the transition state for the gas-phase silylation reaction Nb(CH<sub>3</sub>O)<sub>5</sub> + SiH<sub>4</sub> → Nb(CH<sub>3</sub>O)<sub>4</sub>(SiH<sub>3</sub>) + CH<sub>3</sub>OH (on the singlet surface) was studied in ωB97X-D3(BJ), where its magnitude of ν<sub>imag</sub> equals 1219 cm^-1, its r(Nb–H) for the extra bond linking the two reactants equals 2.11 angstrom, its Nb–H Mayer BO (additional inter-reactant bond) equals 0.16 and its Hirshfeld charge of the first reactant fragment equals 0.14 e. Within RPBE + dilute-defect thermodynamics with r2SCAN vibrations, a Ca-on-Si antisite (Ca<sub>Si</sub>) in CaSi<sub>2</sub> (R-3m, rhombohedral) (site with 6 equivalent positions and 3m symmetry, lowest-energy form identified) (remark: not checked against measurements) is found to have a base-10 logarithm of the equilibrium number of defects per lattice site at 400 °C in the stoichiometric compound of -25.9, a log₁₀ of the thermal-equilibrium defect concentration per lattice site at 400 °C for an 0.2 at.% Ca excess of -16.6 and a log₁₀ of the thermal-equilibrium defect concentration per lattice site at 400 °C for an 0.2 at.% Si excess of -30.6. Within rev-vdW-DF2, Sc single atom on pristine 1H-phase NbS<sub>2</sub> monolayer, free-standing (at the saddle point for penetration through the sheet) is found to have an out-of-plane distance from the center plane of the sheet of 1.07 angstrom, a QTAIM charge of Sc of 1.64 e, an atomic moment of scandium by Hirshfeld analysis of 0.00 Bohr magnetons, a net spin moment of 0 Bohr magnetons, a minimum Sc–S separation of 2.30 angstrom and a minimum Sc–Nb separation of 3.02 angstrom. Within r2SCAN on r2SCAN+rVV10 geometries, a C atom (in C5HF6O2; bonded to H and 2 C) of reacted hexafluoroacetylacetone (enol) (split into C5HF6O2 (on Hf) and H (on O)) on bare monoclinic HfO2(-111) (coverage 0.76 per nm²) (remark: other products may be lower) is found to have a ground-state Bader charge of C of 0.23 e, a Q<sub>Bader</sub> of C (final state, incl. core-hole charge) of -1.22 e and an extra electrons in the adsorbate's Bader volumes with the core hole relative to the ground state (overestimate of charge transfer) of 0.17.